Calculated properties

compound, symmetry, method, remark, electron band mass [m₀]
SrGaAlSe₄, P4/nbm, r2SCAN+D3(BJ), -, 0.33
CsNaS, P6₃/mmc, TASK, -, 0.44
CsYIn₂Br₃Cl₃, P1, HISS, doubtful, 0.89
KLiNb₂O₆, R3, GGA-PBEsol, -, 0.99
GaAlBSb₃, Imm2, HSEsol, -, 0.15
Na₂Mg₂SbBi, P4mm, vdW-DF, -, 0.07
NaO2Cl, Cmcm, AK13, -, 1.28
Ca4PBiO, I4mm, GGA-PBEsol, -, 0.23